Compound & Symmetry & System & Functional & Result \\
\hline
rhombohedral In5Cl9 & R-3c & under 6 GPa pressure & vdW-DF2 & theoretical band gap 2.12 eV \\
tetragonal IrO2 & P42/mnm & - & rev-vdW-DF2 & near-Fermi-level density of states (DOS, window half-width ≈ 0.2 eV) 0.490 states/eV per atom \\